DFT results

PBEsol run on alpha-NbO2 (I41/a) finished: mh* (harmonic average over directions) = 2.048 m_0
rev-vdW-DF2 run on ScTaO₄ (scandium orthotantalate) (#4), shear strain of +1.5% between the [100] and [010] directions (remark: doubtful: the cell may not be fully relaxed) finished: mh* (harmonic average over directions) = 2.916 m_0
r2SCAN run on Ag2 Mo2 O8 Pb1 (#166) finished: mh* (harmonic average over directions) = 0.834 m_0
r2SCAN run on S1 Sb4 Se1 Te4, 2D slab, uniaxial strain of +1% parallel to the shortest primitive vector finished: mh* (harmonic average over directions) = 0.293 m_0, E_strain = 0.523 meV per atom, uniaxial stress as force per unit width (positive for tension) = 0.545 N/m
TASK run on Se (elemental selenium) (#4) (remark: doubtful) finished: mh* (harmonic average over directions) = 0.535 m_0 [observed: Se (trigonal, P3121): hole mass = 1.4 m_e (density-of-states)]
vdW-DF2 run on Pb3 S6 Te2 Zn5 (#156), in the unit cell of Cd₃Zn₅S₆Te₂ (remark: doubtful) finished: mh* (harmonic average over directions) = 0.339 m_0
PBEsol run on Cu2 Lu1 O2 Sc1 Se2 (#99), -4.5% uniaxial deformation along [110] finished: mh* (harmonic average over directions) = 0.456 m_0, median energy of optical transitions = 4.783 eV, E_strain = 15.51 meV per atom, tension-positive uniaxial stress = -7.593 GPa
PBEsol+D3(BJ) run on C1 Cl1 Sb1 (#107) (remark: doubtful) finished: mh* (harmonic average over directions) = 1.545 m_0